Calculated properties

crystal  space group  case  functional  out-of-plane strain ε⊥ for the (0001) orientation [%]
rhombohedral NiCo₃AgNb  R3m, no. 160  biaxially strained by +0.75% in the (0001) plane  r²SCAN  -0.511
trigonal ZrHfSe₃Te  P3m1, no. 156  biaxially strained by +2% in the (0001) plane  r²SCAN+rVV10  -1.022
1T-manganese diselenide  -  biaxially strained by +2.25% in the (0001) plane  r²SCAN+rVV10  -2.922
TiTa4  R-3m  -2.4% biaxial strain in the (0001) plane  r²SCAN  2.494
Ti2Sn  P63/mmc  -3% biaxial strain in the (0001) plane  r²SCAN  1.150
InGaAl4P6  P3m1  -3% biaxial strain in the (0001) plane  r²SCAN  1.584
rhombohedral GePTe₃  R3̄, no. 148  biaxially strained by +1.5% in the (0001) plane  rVV10  -1.648
trigonal ZnCdMgO₃  P3m1, no. 156  biaxially strained by -1.5% in the (0001) plane  r²SCAN  1.130
2H-WSe2  P63/mmc  +1.5% biaxial strain in the (0001) plane  r²SCAN+rVV10  -0.674
rhombohedral Al₂GaB₂N₅  R3m, no. 160  biaxially strained by -0.75% in the (0001) plane  PBEsol  0.250
bulk Janus 3R-MoSSe  -  biaxially strained by -0.75% in the (0001) plane  r²SCAN+D3(BJ)  0.428
rhombohedral GaIn₄P₂Sb₃  R3m, no. 160  biaxially strained by +1.6% in the (0001) plane  r²SCAN  -0.854